Computed values

Formula, Space group, System, Theory, Remark, Result
TaPtS2Se2, P2/m, at 4 GPa, rev-vdW-DF2, -, density of states within about 0.2 eV of the Fermi energy 0.571 states/eV per atom
NpAsS, P4/nmm, -, r2SCAN, -, density of states within about 0.2 eV of the Fermi energy 0.498 states/eV per atom; spin polarization around the Fermi energy 69.57 %; max. atomic spin moment ms 3.556 Bohr magnetons
Ca2Ni3, P-3m1, -, PBEsol, -, density of states within about 0.2 eV of the Fermi energy 0.852 states/eV per atom; polycrystalline shear modulus in the Voigt-Reuss-Hill approximation 23.22 GPa; E_Hill 59.11 GPa; C11 137.9 GPa; C12 45.05 GPa; C13 9.35 GPa
FePd2Ni5, I4/mmm, at 6 GPa, SOGGA, -, density of states within about 0.2 eV of the Fermi energy 0.908 states/eV per atom; spin polarization around the Fermi energy -55.46 %; max. atomic spin moment ms 2.798 Bohr magnetons; E_MAE (easy axis > 0) -0.041 meV/atom; magnetocrystalline anisotropy constant K (K > 0 for an easy axis) -0.587 MJ/m³; μ_orb of the most magnetic element 0.048 Bohr magnetons
CoPtCu6, P-6m2, -, r2SCAN, -, density of states within about 0.2 eV of the Fermi energy 0.500 states/eV per atom; spin polarization around the Fermi energy -37.69 %; polycrystalline shear modulus in the Voigt-Reuss-Hill approximation 51.35 GPa; E_Hill 140.2 GPa; C11 255.6 GPa; C12 166.1 GPa
CrV3, P4/nmm, -, r2SCAN, -, density of states within about 0.2 eV of the Fermi energy 1.278 states/eV per atom
Ca2Ag, I4/mcm, -, r²SCAN-L, -, density of states within about 0.2 eV of the Fermi energy 0.765 states/eV per atom
Mn2B, I4/mcm, biaxially strained by -1.5% in the (001) plane, vdW-DF2, -, density of states within about 0.2 eV of the Fermi energy 1.056 states/eV per atom; E(ε) − E(0) 6.411 meV/atom; average in-plane stress (tensile positive) -7.226 GPa
Ta2W3Mo2, R-3m, biaxially strained by +2% in the (0001) plane, r2SCAN, -, density of states within about 0.2 eV of the Fermi energy 0.393 states/eV per atom; E(ε) − E(0) 15.93 meV/atom; average in-plane stress (tensile positive) 7.782 GPa
NdScOS2, P4/nmm, -, PBEsol+SOC, -, density of states within about 0.2 eV of the Fermi energy 1.262 states/eV per atom; max. atomic spin moment ms 2.683 Bohr magnetons; largest orbital moment magnitude on any atom 2.289 Bohr magnetons
Sr2FeNbO6, C2/m, "+2.4% uniaxial strain along [010], other dimensions held", PBEsol, not the ground state, density of states within about 0.2 eV of the Fermi energy 0.129 states/eV per atom; spin polarization around the Fermi energy 9.38 %; max. atomic spin moment ms 3.863 Bohr magnetons; E(ε) − E(0) 5.377 meV/atom; uniaxial stress σ (positive in tension) 5.923 GPa
Cr2PtB2, Immm, at the lattice parameters of Cr2NiB2, r2SCAN, -, density of states within about 0.2 eV of the Fermi energy 0.576 states/eV per atom
PtCuF4, Immm, "+3% uniaxial deformation along [100], cell otherwise fixed", r²SCAN+D3(BJ), -, density of states within about 0.2 eV of the Fermi energy 0.260 states/eV per atom; spin polarization around the Fermi energy -78.69 %; max. atomic spin moment ms 0.588 Bohr magnetons
Zr5WZn2, I4/mmm, -, PBEsol, -, density of states within about 0.2 eV of the Fermi energy 1.045 states/eV per atom; polycrystalline shear modulus in the Voigt-Reuss-Hill approximation 34.93 GPa; E_Hill 95.33 GPa; C11 194.1 GPa; C12 79.69 GPa; C13 96.59 GPa
CoZrNi2Si4, Pmm2, -, PBEsol, -, density of states within about 0.2 eV of the Fermi energy 0.508 states/eV per atom
Fe2WCSn, P4/mmm, -, mBEEF, -, density of states within about 0.2 eV of the Fermi energy 0.557 states/eV per atom; spin polarization around the Fermi energy -61.36 %; max. atomic spin moment ms 2.156 Bohr magnetons